First-principles data

Task: estimate the HSE06 on r²SCAN geometries result for Bi dopant replacing Si at the Frank partial bounding an intrinsic stacking fault in Si (Fd-3m, no. 227) (Burgers vector 1/3⟨111⟩, line along ⟨110⟩, fault plane (111), core structure: 5/7 ring, with every atom fourfold, one defect per 15.4 Å of line) (remark: the same calculation in r2SCAN missed its lab check).
Answer: E_b to the dislocation (E_b > 0 attractive), E_F − E_VBM = 0.17 eV 0.73 eV and E_b to the dislocation (E_b > 0 attractive), E_F − E_VBM = 0.92 eV 0.84 eV

Q: What does HSE06 on r²SCAN geometries give for interstitial F at the C core of the 90° Shockley partial in SiC (F-43m) (Burgers vector 1/6⟨112⟩, line along ⟨110⟩, glide plane (111), core structure: glide set, with the double-period reconstruction, one defect per 12.3 Å of line) (remark: the same calculation in r2SCAN missed its lab check in Si)?
A: The dislocation binding energy with the Fermi level at the middle of the band gap, positive if attractive, defect charge +1 in the bulk and 0 at the dislocation core is 3.01 eV, the segregation energy to the dislocation for charge state +1, sign chosen so that positive means attraction is 2.97 eV and the segregation energy to the dislocation for charge state -1, sign chosen so that positive means attraction is 2.27 eV.

Task: estimate the HSE06 on r²SCAN geometries result for substitutional Mn on the Ga site at the As-core undissociated 60° dislocation in gallium arsenide (GaAs) (F-43m, no. 216) (Burgers vector 1/2⟨110⟩, line along ⟨110⟩, glide plane (111), core structure: glide set, with a 5/7 ring and a single period, one defect per 16.0 Å of line) (remark: the same calculation in r2SCAN missed its lab check in Si; includes the potential of a charged line, which depends on the cell).
Answer: segregation energy to the dislocation for charge state -1, sign chosen so that positive means attraction 0.61 eV